{"compound": "CrGa3", "space_group": "I4/mmm, #139", "method": "PET-OMat-S (machine-learned potential)", "remark": "not the ground state", "shear modulus (Hill average) [GPa]": 30.47, "Young's modulus (Hill average) [GPa]": 80.60, "elastic constant C11 [GPa]": 133.8, "elastic constant C12 [GPa]": 53.89, "elastic constant C13 [GPa]": 49.01, "elastic constant C33 [GPa]": 112.5}
{"compound": "V2MoAl", "space_group": "P4_2/mmc, #131", "method": "MACE-MPA-0 (machine-learned potential)", "shear modulus (Hill average) [GPa]": 67.84, "Young's modulus (Hill average) [GPa]": 178.0, "elastic constant C11 [GPa]": 279.7, "elastic constant C12 [GPa]": 97.91, "elastic constant C13 [GPa]": 95.41, "elastic constant C33 [GPa]": 283.3}
{"compound": "MnAg2Ga", "space_group": "P4/mmm, #123", "method": "PET-OMat-S (machine-learned potential)", "shear modulus (Hill average) [GPa]": 24.76, "Young's modulus (Hill average) [GPa]": 67.64, "elastic constant C11 [GPa]": 99.44, "elastic constant C12 [GPa]": 84.67, "elastic constant C13 [GPa]": 68.93, "elastic constant C33 [GPa]": 113.3}
{"compound": "Na2PdO3", "space_group": "C2/m, #12", "method": "MACE-MPA-0 (machine-learned potential)", "shear modulus (Hill average) [GPa]": 51.51, "Young's modulus (Hill average) [GPa]": 129.0, "Poisson's ratio (Hill average)": 0.252, "longitudinal speed of sound in a polycrystal [km/s]": 5.717, "transverse speed of sound in a polycrystal [km/s]": 3.291, "elastic Debye temperature [K]": 479.8}
{"compound": "BAl4As4Sb", "space_group": "I-4m2, #119", "method": "PET-OMat-S (machine-learned potential)", "shear modulus (Hill average) [GPa]": 37.76, "Young's modulus (Hill average) [GPa]": 95.91, "elastic constant C11 [GPa]": 121.5, "elastic constant C12 [GPa]": 31.67, "elastic constant C13 [GPa]": 51.26, "elastic constant C33 [GPa]": 114.7}
{"compound": "Zn2Cd2S2SeTe", "space_group": "Amm2", "method": "PET-OMat-S (machine-learned potential)", "shear modulus (Hill average) [GPa]": 20.56, "Young's modulus (Hill average) [GPa]": 54.22, "Poisson's ratio (Hill average)": 0.318, "longitudinal speed of sound in a polycrystal [km/s]": 3.947, "transverse speed of sound in a polycrystal [km/s]": 2.038, "elastic Debye temperature [K]": 228.6}
{"compound": "Ag2AuSn4", "space_group": "C2/m, #12", "method": "PET-OMat-S (machine-learned potential)", "shear modulus (Hill average) [GPa]": 11.04, "Young's modulus (Hill average) [GPa]": 31.08, "Poisson's ratio (Hill average)": 0.408, "longitudinal speed of sound in a polycrystal [km/s]": 2.908, "transverse speed of sound in a polycrystal [km/s]": 1.145, "elastic Debye temperature [K]": 132.1}
{"compound": "Ti5Fe3", "space_group": "Cmmm, #65", "method": "MACE-MPA-0 (machine-learned potential)", "shear modulus (Hill average) [GPa]": 65.68, "Young's modulus (Hill average) [GPa]": 173.1, "Poisson's ratio (Hill average)": 0.318, "longitudinal speed of sound in a polycrystal [km/s]": 6.344, "transverse speed of sound in a polycrystal [km/s]": 3.277, "elastic Debye temperature [K]": 455.3}
{"compound": "Nb3TiSi2Sn2", "space_group": "P-3m1", "system": "P-3m1 order with 20% unlike pairs", "method": "MACE-MPA-0 (machine-learned potential)", "shear modulus (Hill average) [GPa]": 66.00, "Young's modulus (Hill average) [GPa]": 168.6, "highest zone-centre vibration of the computed cell [cm⁻¹]": 371.0, "energy relative to the P3m1 order [meV/atom]": 0.099, "Poisson's ratio (Hill average)": 0.277, "longitudinal speed of sound in a polycrystal [km/s]": 5.610}
{"compound": "ordered In0.75Al0.25B2", "space_group": "P6/mmm, #191", "method": "PET-MAD-S 1.6 (machine-learned potential)", "shear modulus (Hill average) [GPa]": 92.45, "Young's modulus (Hill average) [GPa]": 230.6, "elastic constant C11 [GPa]": 448.9, "elastic constant C12 [GPa]": 95.33, "elastic constant C13 [GPa]": 51.80, "elastic constant C33 [GPa]": 194.8}
{"compound": "Ru2In3Pb", "space_group": "Pmna, #53", "method": "MACE-MPA-0 (machine-learned potential)", "shear modulus (Hill average) [GPa]": 40.87, "Young's modulus (Hill average) [GPa]": 106.1, "highest zone-centre vibration of the computed cell [cm⁻¹]": 182.5, "energy relative to the Fmmm order [meV/atom]": 1.911, "Poisson's ratio (Hill average)": 0.297, "longitudinal speed of sound in a polycrystal [km/s]": 3.895}
{"compound": "Ni2AgCuAl6", "space_group": "P3m1", "method": "MACE-MPA-0 (machine-learned potential)", "shear modulus (Hill average) [GPa]": 56.11, "Young's modulus (Hill average) [GPa]": 144.2, "elastic constant C11 [GPa]": 189.8, "elastic constant C12 [GPa]": 82.35, "elastic constant C13 [GPa]": 69.62, "elastic constant C33 [GPa]": 183.1}
{"compound": "Lu5Se4O", "space_group": "I4/mmm, #139", "method": "SevenNet-l3i5 (machine-learned potential)", "shear modulus (Hill average) [GPa]": 28.82, "Young's modulus (Hill average) [GPa]": 76.23, "elastic constant C11 [GPa]": 104.2, "elastic constant C12 [GPa]": 63.40, "elastic constant C13 [GPa]": 50.23, "elastic constant C33 [GPa]": 108.2}
{"compound": "CuSnSb", "space_group": "F-43m, #216", "method": "r2SCAN meta-GGA", "shear modulus (Hill average) [GPa]": 14.48, "Young's modulus (Hill average) [GPa]": 40.65, "elastic constant C11 [GPa]": 122.7, "elastic constant C12 [GPa]": 44.41, "elastic constant C44 [GPa]": 6.32, "Poisson's ratio (Hill average)": 0.404}
{"compound": "FeRh2Ga", "space_group": "P4/mmm, #123", "method": "PET-OMat-S (machine-learned potential)", "shear modulus (Hill average) [GPa]": 70.27, "Young's modulus (Hill average) [GPa]": 186.5, "elastic constant C11 [GPa]": 238.8, "elastic constant C12 [GPa]": 148.9, "elastic constant C13 [GPa]": 151.8, "elastic constant C33 [GPa]": 237.0}
{"compound": "Zn3STe2", "space_group": "C222, #21", "method": "Stillinger-Weber (force field)", "remark": "doubtful: it relaxed to a cell whose proportions differ from the given one's by over 8%", "shear modulus (Hill average) [GPa]": 18.25, "Young's modulus (Hill average) [GPa]": 51.57, "Poisson's ratio (Hill average)": 0.413, "longitudinal speed of sound in a polycrystal [km/s]": 4.689, "transverse speed of sound in a polycrystal [km/s]": 1.806, "elastic Debye temperature [K]": 211.7}
{"compound": "Ga6NP4As", "space_group": "P3m1", "method": "PET-MAD-S 1.6 (machine-learned potential)", "shear modulus (Hill average) [GPa]": 49.78, "Young's modulus (Hill average) [GPa]": 125.1, "elastic constant C11 [GPa]": 151.5, "elastic constant C12 [GPa]": 61.01, "elastic constant C13 [GPa]": 38.57, "elastic constant C33 [GPa]": 193.3}
{"compound": "NbMoCu3Al3", "space_group": "Pmm2, #25", "method": "MACE-MPA-0 (machine-learned potential)", "shear modulus (Hill average) [GPa]": 40.57, "Young's modulus (Hill average) [GPa]": 110.7, "Poisson's ratio (Hill average)": 0.365, "longitudinal speed of sound in a polycrystal [km/s]": 5.412, "transverse speed of sound in a polycrystal [km/s]": 2.498, "elastic Debye temperature [K]": 342.0}
{"compound": "CrIr7", "space_group": "Fm-3m", "method": "PET-OMat-S (machine-learned potential)", "shear modulus (Hill average) [GPa]": 205.1, "Young's modulus (Hill average) [GPa]": 504.4, "elastic constant C11 [GPa]": 514.3, "elastic constant C12 [GPa]": 209.4, "elastic constant C44 [GPa]": 250.1, "Poisson's ratio (Hill average)": 0.230}
{"compound": "Ti2InTe4", "space_group": "P2/m", "method": "DFT (PBEsol)", "shear modulus (Hill average) [GPa]": 18.32, "Young's modulus (Hill average) [GPa]": 46.01, "Poisson's ratio (Hill average)": 0.255, "longitudinal speed of sound in a polycrystal [km/s]": 3.080, "transverse speed of sound in a polycrystal [km/s]": 1.765, "elastic Debye temperature [K]": 189.8}
{"compound": "LaZn4Ga2", "space_group": "Cmmm, #65", "method": "PET-OMat-S (machine-learned potential)", "shear modulus (Hill average) [GPa]": 38.39, "Young's modulus (Hill average) [GPa]": 97.12, "Poisson's ratio (Hill average)": 0.265, "longitudinal speed of sound in a polycrystal [km/s]": 4.170, "transverse speed of sound in a polycrystal [km/s]": 2.359, "elastic Debye temperature [K]": 295.0}
{"compound": "Ti2Ru2Co2ZnAl", "space_group": "P-4m2, #115", "method": "SevenNet-0 (machine-learned potential)", "shear modulus (Hill average) [GPa]": 55.04, "Young's modulus (Hill average) [GPa]": 151.3, "elastic constant C11 [GPa]": 283.7, "elastic constant C12 [GPa]": 148.1, "elastic constant C13 [GPa]": 174.9, "elastic constant C33 [GPa]": 252.0}
{"compound": "Nb3Co8Pt", "space_group": "P3m1, #156", "method": "PET-OMat-S (machine-learned potential)", "shear modulus (Hill average) [GPa]": 89.16, "Young's modulus (Hill average) [GPa]": 230.3, "elastic constant C11 [GPa]": 321.1, "elastic constant C12 [GPa]": 125.7, "elastic constant C13 [GPa]": 115.6, "elastic constant C33 [GPa]": 304.5}
{"compound": "ordered LiSn1.5Si0.5Te3", "space_group": "C2/m, #12", "method": "PET-OMAD-S (machine-learned potential)", "shear modulus (Hill average) [GPa]": 19.07, "Young's modulus (Hill average) [GPa]": 49.45, "Poisson's ratio (Hill average)": 0.296, "longitudinal speed of sound in a polycrystal [km/s]": 3.288, "transverse speed of sound in a polycrystal [km/s]": 1.769, "elastic Debye temperature [K]": 197.4}